Relaxed structures from a DFT study of these cases:
- an N vacancy with added 2 H near the interface of Si3N4 on Si(001)
- an N vacancy near the interface of Si3N4 on Si(001)

They can include metastable forms and reference structures, such as a clean host or a free molecule. Learned potentials proposed many of the starting structures, and made any amorphous part.

A periodic cell (H20N71Si163, net moment 1 μB), relaxed in r2SCAN:
254
Lattice="11.5491 0 0 0 11.5491 0 0.5542 0.4135 28.1478" pbc="T T T"
N 6.859 3.535 0.022
N 11.4 5.036 0.109
Si 6.565 8.944 0.063
N 6.533 10.631 0.1
H 0.172 5.958 0.376
N 4.143 0.214 0.548
N 4.045 3.9 0.467
Si 9.705 0.459 0.795
Si 9.918 4.57 0.998
Si 9.722 8.476 0.973
Si 2.484 3.444 1.157
Si 5.648 3.79 1.225
Si 2.533 11.515 1.225
Si 2.813 7.721 1.322
Si 5.631 11.413 1.402
Si 5.206 7.823 1.547
Si 9.96 2.371 2.219
Si 2.133 5.66 2.348
Si 9.77 6.404 2.384
Si 5.887 5.802 2.514
Si 9.635 10.212 2.481
Si 5.989 1.908 2.579
Si 2.156 9.634 2.565
Si 2.257 1.79 2.707
Si 5.713 9.676 2.92
Si 8.031 2.158 3.725
Si 0.188 6.054 3.704
Si 0.193 2.143 3.789
Si 7.873 6.052 3.776
Si 0.1 9.882 3.768
Si 3.968 5.77 3.893
Si 7.822 9.85 3.944
Si 4.139 1.925 4.053
Si 3.834 9.731 4.211
Si 0.182 4.106 5.111
Si 7.928 4.077 5.117
Si 0.169 7.925 5.146
Si 0.161 0.221 5.198
Si 7.891 0.268 5.226
Si 7.849 7.891 5.242
Si 4.043 3.922 5.303
Si 3.944 7.701 5.321
Si 4.001 0.116 5.49
Si 9.828 4.056 6.517
Si 9.805 0.176 6.601
Si 2.061 4.027 6.567
Si 6.018 4.031 6.561
Si 2.018 7.844 6.621
Si 5.927 7.841 6.601
Si 9.807 7.859 6.552
Si 2.011 0.197 6.689
Si 6.008 0.184 6.682
Si 9.812 2.147 7.912
Si 9.81 5.948 7.932
Si 9.8 9.768 7.948
Si 2.042 2.148 7.986
Si 5.976 2.145 7.977
Si 2.054 5.928 7.964
Si 5.965 5.931 7.958
Si 2.063 9.766 7.978
Si 5.966 9.757 7.974
Si 7.911 2.15 9.312
Si 11.687 2.147 9.347
Si 4.011 2.152 9.297
Si 7.886 5.949 9.311
Si 11.707 5.931 9.336
Si 4.009 5.954 9.29
Si 7.879 9.739 9.338
Si 4.014 9.773 9.309
Si 11.708 9.746 9.351
Si 4.017 0.184 10.599
Si 7.89 0.183 10.6
Si 11.712 0.175 10.629
Si 4.003 4.066 10.685
Si 7.882 4.064 10.712
Si 11.714 4.058 10.74
Si 4.012 7.845 10.703
Si 7.868 7.82 10.741
Si 11.72 7.819 10.743
Si 5.952 0.221 11.921
Si 2.101 0.205 11.957
Si 5.923 4.083 12.042
Si 9.793 11.675 11.968
Si 2.109 4.08 12.091
Si 9.796 4.07 12.089
Si 2.11 7.831 12.115
Si 5.916 7.827 12.102
Si 9.793 7.785 12.106
Si 5.883 2.124 13.312
Si 9.797 2.06 13.271
Si 2.077 9.854 13.325
Si 5.984 9.868 13.277
Si 2.137 2.105 13.351
Si 9.8 9.761 13.353
Si 2.133 5.933 13.592
Si 5.882 5.909 13.558
Si 9.802 5.919 13.588
Si 7.849 2.013 14.543
Si 11.719 2.033 14.597
Si 4.051 10.017 14.567
Si 7.87 9.738 14.681
Si 11.717 9.793 14.714
Si 4.021 2.194 14.781
Si 7.812 5.845 14.921
Si 11.759 5.931 14.987
Si 4.019 5.922 15.105
Si 7.862 11.709 15.942
Si 4.14 8.208 15.96
Si 11.648 11.738 16.028
Si 4.013 0.283 16.111
Si 7.847 3.745 16.084
Si 11.696 3.8 16.103
Si 7.785 7.864 16.151
Si 11.858 7.987 16.236
Si 3.974 3.805 16.556
H 9.625 9.811 17.156
Si 9.696 0.692 17.304
Si 9.775 3.15 17.284
Si 9.762 8.319 17.294
Si 2.006 0.262 17.394
Si 2.382 8.688 17.374
Si 6.019 11.67 17.371
Si 5.917 8.509 17.462
Si 6.132 3.21 17.622
Si 1.79 3.326 17.728
N 6.062 10.111 18.193
N 2.156 10.265 18.25
N 6.253 1.527 18.444
N 1.633 1.655 18.514
N 2.785 7.459 18.564
N 5.672 7.347 18.743
H 6.376 6.614 18.773
N 9.765 3.979 18.89
N 1.297 4.542 18.943
H 11.587 7.289 18.91
H 6.822 10.082 18.884
N 6.583 4.289 18.969
N 3.984 5.083 19.435
Si 4.189 6.819 19.399
N 11.189 9.913 19.447
Si 9.978 11.175 19.42
Si 1.364 7.409 19.542
Si 9.877 8.721 19.595
Si 8.179 4.053 19.672
Si 11.297 4.251 19.753
Si 1.304 10.178 19.763
Si 0.825 1.401 20.087
N 8.806 10.084 20.129
Si 6.402 1.632 20.172
Si 5.297 4.236 20.203
Si 2.424 4.953 20.245
N 10.738 0.834 20.32
H 10.124 1.6 20.58
N 7.747 2.619 20.634
N 1.697 8.794 20.58
N 5.009 2.597 20.725
N 0.491 2.953 20.698
N 1.703 6.386 20.813
H 4.111 9.855 20.834
N 1.723 11.568 20.821
N 9.342 7.758 20.967
H 6.226 8.568 21.009
N 8.347 5.048 21.088
N 10.911 5.087 21.249
N 4.167 7.164 21.179
N 6.071 0.461 21.477
Si 2.596 7.724 21.541
H 6.53 5.659 21.587
Si 8.421 9.198 21.582
N 5.741 5.026 21.675
Si 9.566 6.152 21.665
N 6.704 9.123 21.718
N 3.051 4.503 21.811
N 4.091 10.129 21.815
Si 11.171 3.534 22.047
Si 8.244 3.588 22.001
Si 5.023 1.669 22.155
H 2.559 2.087 22.164
Si 4.292 5.729 22.221
Si 2.74 11.133 22.159
Si 5.776 10.454 22.262
H 3.677 0.863 22.374
N 9.73 2.768 22.365
H 11.601 8.75 22.485
Si 2.341 3.353 22.83
H 11.024 11.604 22.758
N 2.43 8.049 23.137
N 11.321 7.967 23.064
N 8.997 9.535 23.223
N 0.695 3.256 23.288
N 9.278 6.414 23.406
N 7.956 3.804 23.716
N 8.212 0.924 23.84
N 5.389 1.963 23.803
Si 9.825 8.074 23.834
N 2.168 10.794 23.777
N 10.917 11.53 23.771
Si 9.073 2.411 23.904
N 4.229 5.949 23.931
Si 1.107 7.422 23.947
N 6.061 10.762 23.974
N 1.361 5.789 24.148
Si 9.25 11.072 24.165
N 3.062 3.537 24.348
H 4.472 7.864 24.253
Si 6.588 0.817 24.441
Si 2.71 9.183 24.369
Si 8.383 5.327 24.481
H 0.605 5.271 24.591
N 4.338 8.76 24.716
Si 0.823 11.54 24.733
Si 2.841 5.219 24.782
Si 11.929 2.759 24.864
N 7.038 6.301 24.885
Si 4.431 2.785 25.049
Si 5.503 5.622 25.029
N 10.231 2.496 25.089
N 1.422 8.422 25.344
Si 5.583 9.728 25.296
N 1.304 1.495 25.472
N 10.105 8.39 25.554
N 5.227 4.109 25.771
N 8.816 10.828 25.838
N 11.908 4.061 25.963
N 9.101 4.891 26.008
N 11.913 10.715 26.108
N 6.566 0.984 26.164
N 3.911 1.712 26.281
Si 10.26 3.707 26.278
N 6.985 8.829 26.272
Si 11.668 9.04 26.261
Si 8.823 9.218 26.355
N 2.817 5.318 26.51
Si 6.77 7.066 26.453
N 4.726 10.569 26.479
N 5.204 6.481 26.583
Si 2.297 1.715 26.923
Si 5.022 0.616 26.984
H 4.065 10.007 27.002
Si 7.998 11.924 27.024
Si 4.449 5.028 27.084
Si 1.406 4.565 27.19
H 10.164 3.233 27.651
Si 8.588 5.09 27.692
N 7.801 6.59 27.69
Si 11.988 11.088 27.8
N 9.022 1.315 27.893
N 2.064 3.164 27.933
H 2.992 8.318 28.035
N 11.595 9.269 28.01
N 2.03 11.881 27.967
H 7.752 2.981 28.112
H 8.39 7.319 28.081
N 8.845 9.008 28.062

A periodic cell (H20N71Si163, net moment 1 μB), relaxed in r2SCAN:
254
Lattice="11.5491 0 0 0 11.5491 0 0.5542 0.4135 28.1478" pbc="T T T"
N 6.859 3.535 0.022
N 11.4 5.036 0.109
Si 6.566 8.944 0.064
N 6.534 10.63 0.1
H 0.173 5.958 0.376
N 4.143 0.214 0.548
N 4.045 3.9 0.468
Si 9.706 0.459 0.795
Si 9.918 4.57 0.998
Si 9.723 8.476 0.973
Si 2.483 3.445 1.157
Si 5.648 3.79 1.226
Si 2.533 11.516 1.225
Si 2.813 7.72 1.324
Si 5.631 11.413 1.402
Si 5.207 7.823 1.548
Si 9.96 2.372 2.219
Si 2.133 5.659 2.349
Si 9.771 6.404 2.384
Si 5.887 5.803 2.515
Si 9.635 10.212 2.481
Si 5.989 1.908 2.579
Si 2.156 9.634 2.565
Si 2.257 1.79 2.707
Si 5.713 9.677 2.92
Si 8.031 2.158 3.725
Si 0.188 6.054 3.705
Si 0.192 2.143 3.789
Si 7.873 6.053 3.776
Si 0.1 9.882 3.768
Si 3.968 5.771 3.893
Si 7.822 9.851 3.944
Si 4.138 1.926 4.053
Si 3.834 9.731 4.211
Si 0.182 4.105 5.112
Si 7.928 4.077 5.117
Si 0.169 7.925 5.146
Si 0.161 0.22 5.198
Si 7.891 0.268 5.226
Si 7.849 7.891 5.242
Si 4.043 3.923 5.303
Si 3.944 7.701 5.322
Si 4.001 0.116 5.49
Si 9.827 4.056 6.517
Si 9.805 0.175 6.601
Si 2.061 4.027 6.568
Si 6.018 4.031 6.561
Si 2.018 7.844 6.621
Si 5.927 7.841 6.601
Si 9.807 7.859 6.553
Si 2.011 0.197 6.689
Si 6.008 0.184 6.682
Si 9.812 2.147 7.913
Si 9.809 5.948 7.933
Si 9.8 9.768 7.948
Si 2.042 2.148 7.986
Si 5.976 2.146 7.977
Si 2.053 5.928 7.964
Si 5.965 5.931 7.958
Si 2.063 9.766 7.979
Si 5.966 9.757 7.974
Si 7.911 2.149 9.312
Si 11.686 2.146 9.347
Si 4.01 2.152 9.297
Si 7.886 5.949 9.311
Si 11.706 5.931 9.337
Si 4.008 5.954 9.291
Si 7.879 9.739 9.338
Si 4.014 9.773 9.31
Si 11.707 9.746 9.351
Si 4.016 0.184 10.6
Si 7.889 0.183 10.6
Si 11.711 0.174 10.629
Si 4.002 4.066 10.685
Si 7.881 4.064 10.712
Si 11.714 4.057 10.74
Si 4.011 7.845 10.703
Si 7.867 7.82 10.741
Si 11.72 7.819 10.744
Si 5.952 0.221 11.921
Si 2.101 0.205 11.957
Si 5.922 4.082 12.042
Si 9.793 11.674 11.968
Si 2.108 4.079 12.091
Si 9.796 4.07 12.089
Si 2.11 7.831 12.116
Si 5.916 7.827 12.102
Si 9.793 7.785 12.106
Si 5.883 2.124 13.312
Si 9.797 2.06 13.272
Si 2.077 9.854 13.326
Si 5.984 9.868 13.277
Si 2.136 2.105 13.351
Si 9.799 9.76 13.353
Si 2.133 5.933 13.593
Si 5.882 5.909 13.558
Si 9.802 5.918 13.588
Si 7.848 2.013 14.543
Si 11.719 2.032 14.598
Si 4.05 10.017 14.567
Si 7.87 9.737 14.681
Si 11.717 9.792 14.714
Si 4.02 2.193 14.781
Si 7.811 5.844 14.921
Si 11.759 5.93 14.987
Si 4.019 5.921 15.105
Si 7.862 11.709 15.942
Si 4.139 8.207 15.96
Si 11.648 11.737 16.028
Si 4.013 0.283 16.111
Si 7.846 3.744 16.084
Si 11.696 3.8 16.103
Si 7.785 7.864 16.151
Si 11.857 7.987 16.236
Si 3.973 3.804 16.557
H 9.624 9.81 17.157
Si 9.696 0.691 17.305
Si 9.774 3.149 17.284
Si 9.761 8.318 17.294
Si 2.006 0.262 17.394
Si 2.382 8.687 17.374
Si 6.019 11.67 17.371
Si 5.917 8.508 17.462
Si 6.132 3.209 17.622
Si 1.79 3.325 17.728
N 6.062 10.111 18.194
N 2.157 10.264 18.25
N 6.254 1.527 18.444
N 1.633 1.654 18.514
N 2.785 7.458 18.564
N 5.671 7.346 18.743
H 6.378 6.616 18.776
N 9.765 3.978 18.89
N 1.297 4.542 18.943
H 11.588 7.288 18.909
H 6.822 10.082 18.884
N 6.583 4.288 18.969
N 3.984 5.082 19.435
Si 4.19 6.818 19.399
N 11.19 9.912 19.448
Si 9.978 11.175 19.42
Si 1.364 7.408 19.542
Si 9.878 8.721 19.595
Si 8.179 4.053 19.672
Si 11.297 4.25 19.753
Si 1.304 10.177 19.764
Si 0.825 1.4 20.087
N 8.806 10.083 20.129
Si 6.403 1.632 20.173
Si 5.297 4.235 20.203
Si 2.424 4.952 20.245
N 10.738 0.834 20.32
H 10.124 1.6 20.577
N 7.748 2.618 20.634
N 1.697 8.793 20.58
N 5.009 2.596 20.725
N 0.491 2.952 20.698
N 1.704 6.385 20.813
H 4.113 9.862 20.831
N 1.723 11.567 20.821
N 9.343 7.757 20.967
H 6.226 8.566 21.012
N 8.347 5.048 21.088
N 10.911 5.087 21.249
N 4.168 7.163 21.179
N 6.071 0.46 21.477
Si 2.597 7.724 21.541
H 6.53 5.657 21.586
Si 8.422 9.198 21.582
N 5.741 5.025 21.675
Si 9.567 6.152 21.665
N 6.705 9.122 21.72
N 3.052 4.502 21.811
N 4.091 10.128 21.814
Si 11.171 3.534 22.047
Si 8.244 3.588 22.001
Si 5.024 1.668 22.155
H 2.558 2.086 22.166
Si 4.292 5.728 22.221
Si 2.74 11.133 22.16
Si 5.777 10.453 22.263
H 3.678 0.863 22.372
N 9.731 2.768 22.365
H 11.6 8.743 22.478
Si 2.341 3.352 22.831
H 11.024 11.602 22.758
N 2.43 8.049 23.136
N 11.321 7.965 23.064
N 8.998 9.535 23.223
N 0.695 3.257 23.288
N 9.278 6.414 23.406
N 7.956 3.803 23.717
N 8.213 0.924 23.84
N 5.389 1.962 23.803
Si 9.826 8.073 23.834
N 2.168 10.794 23.777
N 10.918 11.531 23.771
Si 9.073 2.41 23.904
N 4.229 5.949 23.931
Si 1.108 7.421 23.947
N 6.062 10.762 23.975
N 1.362 5.789 24.149
Si 9.251 11.072 24.165
N 3.063 3.537 24.348
H 4.473 7.865 24.253
Si 6.589 0.816 24.441
Si 2.71 9.182 24.37
Si 8.384 5.327 24.482
H 0.607 5.27 24.592
N 4.338 8.76 24.716
Si 0.823 11.541 24.733
Si 2.842 5.219 24.782
Si 11.929 2.759 24.864
N 7.038 6.3 24.885
Si 4.432 2.784 25.049
Si 5.503 5.621 25.029
N 10.232 2.496 25.089
N 1.422 8.422 25.344
Si 5.583 9.728 25.296
N 1.304 1.495 25.472
N 10.106 8.389 25.554
N 5.227 4.109 25.771
N 8.816 10.827 25.837
N 11.908 4.061 25.963
N 9.101 4.89 26.009
N 11.913 10.715 26.108
N 6.567 0.983 26.164
N 3.911 1.712 26.282
Si 10.261 3.707 26.279
N 6.986 8.829 26.272
Si 11.669 9.04 26.261
Si 8.823 9.217 26.355
N 2.817 5.318 26.51
Si 6.77 7.066 26.453
N 4.726 10.568 26.48
N 5.204 6.481 26.583
Si 2.298 1.715 26.923
Si 5.022 0.616 26.985
H 4.066 10.007 27.004
Si 7.999 11.924 27.024
Si 4.449 5.028 27.084
Si 1.406 4.564 27.19
H 10.166 3.233 27.651
Si 8.587 5.09 27.693
N 7.8 6.59 27.691
Si 11.989 11.088 27.8
N 9.023 1.314 27.892
N 2.064 3.164 27.933
H 2.988 8.315 28.039
N 11.596 9.269 28.01
N 2.03 11.881 27.967
H 7.752 2.98 28.113
H 8.39 7.319 28.081
N 8.846 9.008 28.062

A periodic cell (H20N71Si163, net moment 1 μB), relaxed in r2SCAN:
254
Lattice="11.5491 0 0 0 11.5491 0 0.5542 0.4135 28.1478" pbc="T T T"
N 6.852 3.537 0.02
N 11.395 5.029 0.113
Si 6.558 8.948 0.052
N 6.519 10.637 0.078
H 0.176 5.946 0.39
N 4.139 0.221 0.538
N 4.043 3.901 0.468
Si 9.699 0.461 0.789
Si 9.91 4.571 1
Si 9.718 8.48 0.962
Si 2.48 3.445 1.159
Si 5.646 3.793 1.23
Si 2.53 11.515 1.223
Si 2.808 7.72 1.319
Si 5.629 11.419 1.394
Si 5.202 7.825 1.539
Si 9.952 2.372 2.217
Si 2.13 5.661 2.35
Si 9.765 6.409 2.379
Si 5.885 5.807 2.514
Si 9.633 10.214 2.474
Si 5.985 1.909 2.579
Si 2.155 9.633 2.563
Si 2.252 1.788 2.705
Si 5.712 9.679 2.91
Si 8.027 2.157 3.725
Si 0.183 6.054 3.702
Si 0.187 2.142 3.787
Si 7.871 6.054 3.774
Si 0.097 9.883 3.764
Si 3.966 5.772 3.893
Si 7.821 9.851 3.938
Si 4.134 1.925 4.052
Si 3.836 9.731 4.206
Si 0.178 4.105 5.11
Si 7.926 4.078 5.117
Si 0.166 7.925 5.144
Si 0.158 0.22 5.197
Si 7.889 0.266 5.225
Si 7.847 7.893 5.24
Si 4.041 3.923 5.303
Si 3.943 7.703 5.321
Si 3.999 0.115 5.488
Si 9.825 4.055 6.517
Si 9.803 0.174 6.601
Si 2.058 4.026 6.567
Si 6.016 4.031 6.561
Si 2.016 7.843 6.62
Si 5.925 7.84 6.601
Si 9.805 7.859 6.552
Si 2.009 0.194 6.688
Si 6.006 0.183 6.682
Si 9.81 2.146 7.913
Si 9.808 5.947 7.932
Si 9.798 9.766 7.949
Si 2.041 2.146 7.986
Si 5.974 2.144 7.978
Si 2.052 5.927 7.964
Si 5.963 5.931 7.959
Si 2.061 9.764 7.979
Si 5.964 9.756 7.975
Si 4.009 2.149 9.298
Si 7.909 2.148 9.314
Si 11.685 2.143 9.347
Si 7.885 5.948 9.312
Si 11.704 5.929 9.337
Si 4.007 5.951 9.292
Si 7.877 9.738 9.339
Si 4.012 9.77 9.311
Si 11.705 9.743 9.353
Si 4.015 0.181 10.602
Si 7.888 0.181 10.602
Si 11.709 0.172 10.631
Si 4.002 4.063 10.688
Si 7.881 4.063 10.714
Si 11.712 4.054 10.741
Si 4.011 7.842 10.706
Si 7.866 7.818 10.743
Si 11.719 7.816 10.746
Si 5.951 0.217 11.924
Si 2.099 0.202 11.959
Si 5.922 4.08 12.047
Si 9.791 11.672 11.971
Si 2.107 4.076 12.093
Si 9.795 4.066 12.093
Si 2.109 7.828 12.119
Si 5.916 7.824 12.105
Si 9.791 7.782 12.109
Si 5.883 2.12 13.315
Si 9.793 2.056 13.277
Si 2.079 9.852 13.328
Si 5.986 9.865 13.281
Si 2.133 2.102 13.354
Si 9.8 9.757 13.357
Si 2.132 5.928 13.596
Si 5.883 5.907 13.563
Si 9.8 5.915 13.593
Si 7.845 2.004 14.552
Si 11.715 2.031 14.602
Si 4.052 10.014 14.571
Si 7.872 9.731 14.686
Si 11.719 9.792 14.717
Si 4.018 2.188 14.781
Si 7.811 5.838 14.929
Si 11.758 5.931 14.991
Si 4.018 5.918 15.108
Si 4.14 8.204 15.964
Si 7.864 11.699 15.952
Si 11.653 11.736 16.033
Si 4.021 0.28 16.117
Si 7.833 3.735 16.094
Si 11.681 3.801 16.106
Si 7.793 7.858 16.159
Si 11.865 7.99 16.242
Si 3.967 3.796 16.558
H 9.632 9.812 17.156
Si 9.701 0.683 17.311
Si 9.761 3.139 17.289
Si 9.773 8.321 17.3
Si 2.014 0.265 17.398
Si 2.391 8.694 17.387
Si 6.024 11.657 17.387
Si 5.919 8.492 17.466
Si 6.12 3.18 17.636
Si 1.78 3.331 17.723
N 6.062 10.092 18.199
N 2.171 10.273 18.26
N 6.263 1.51 18.459
N 1.636 1.667 18.505
N 2.788 7.449 18.564
N 5.666 7.315 18.733
H 6.374 6.586 18.771
N 9.738 3.956 18.904
N 1.273 4.549 18.936
H 11.589 7.3 18.919
H 6.811 10.065 18.902
N 6.544 4.257 18.989
N 3.956 5.057 19.444
Si 4.186 6.79 19.395
Si 9.998 11.177 19.431
Si 1.368 7.42 19.548
N 11.217 9.925 19.469
Si 9.909 8.726 19.6
Si 8.143 4.036 19.68
Si 11.281 4.244 19.747
Si 1.34 10.205 19.797
Si 0.853 1.402 20.093
N 8.826 10.082 20.135
Si 6.367 1.609 20.208
Si 5.237 4.163 20.214
N 10.758 0.842 20.325
Si 2.393 4.952 20.251
H 10.143 1.617 20.548
N 1.716 8.797 20.573
N 4.924 2.522 20.694
N 7.705 2.611 20.666
N 0.502 2.958 20.701
N 1.705 6.397 20.819
H 4.082 9.806 20.841
N 1.773 11.604 20.828
N 9.354 7.75 20.961
H 6.241 8.494 21.042
N 8.326 5.045 21.092
N 10.901 5.084 21.243
N 4.181 7.134 21.178
N 6.025 0.402 21.434
Si 2.62 7.742 21.537
H 6.508 5.551 21.592
Si 8.433 9.185 21.573
N 5.704 4.938 21.7
Si 9.558 6.146 21.657
N 6.723 9.078 21.725
N 3.021 4.496 21.819
N 4.085 10.055 21.83
Si 4.678 1.417 22.009
Si 11.176 3.538 22.043
Si 8.235 3.583 21.998
Si 4.276 5.707 22.218
Si 5.767 10.407 22.222
Si 2.922 11.325 22.172
H 2.656 2.059 22.274
N 9.727 2.793 22.374
H 11.589 8.733 22.462
H 11.047 11.593 22.744
Si 2.334 3.359 22.854
N 2.43 8.05 23.131
N 11.315 7.958 23.054
N 9.002 9.528 23.218
N 0.689 3.242 23.29
N 9.27 6.398 23.403
H 6.01 2.828 23.485
N 5.4 2.023 23.732
N 7.905 3.773 23.717
N 8.214 0.909 23.812
Si 9.825 8.063 23.829
N 2.221 10.849 23.775
N 10.934 11.533 23.758
Si 9.071 2.398 23.898
N 4.213 5.946 23.932
Si 1.108 7.438 23.94
N 6.022 10.763 23.952
Si 9.273 11.06 24.149
N 1.341 5.802 24.161
H 4.453 7.864 24.24
Si 2.71 9.223 24.326
Si 6.606 0.767 24.421
N 3.037 3.558 24.377
Si 8.367 5.319 24.477
H 0.584 5.291 24.608
N 4.325 8.756 24.71
Si 0.854 11.54 24.715
Si 2.82 5.246 24.794
Si 11.917 2.755 24.869
N 7.023 6.291 24.877
Si 5.483 5.63 25.03
N 10.218 2.491 25.09
Si 4.377 2.801 25.091
N 1.421 8.452 25.322
Si 5.569 9.716 25.285
N 1.297 1.502 25.477
N 10.105 8.387 25.547
N 5.222 4.106 25.772
N 8.815 10.827 25.82
N 11.894 4.059 25.967
N 9.083 4.88 26
N 6.562 0.976 26.134
N 11.908 10.729 26.094
Si 11.67 9.054 26.245
N 3.9 1.677 26.262
Si 10.246 3.703 26.28
N 6.983 8.827 26.253
Si 8.821 9.217 26.343
Si 6.767 7.068 26.444
N 2.809 5.332 26.521
N 4.73 10.554 26.481
N 5.199 6.483 26.582
Si 2.283 1.706 26.924
Si 5.027 0.597 26.98
H 4.05 10 26.986
Si 8 11.922 27.009
Si 4.441 5.039 27.094
Si 1.398 4.561 27.192
H 10.146 3.229 27.651
Si 8.581 5.09 27.689
N 7.799 6.593 27.679
Si 11.979 11.092 27.788
N 9.015 1.315 27.882
N 2.073 3.162 27.923
H 2.98 8.315 28.034
N 11.587 9.278 27.996
N 2.024 11.877 27.967
H 7.746 2.982 28.113
H 8.385 7.322 28.074
N 8.837 9.015 28.051
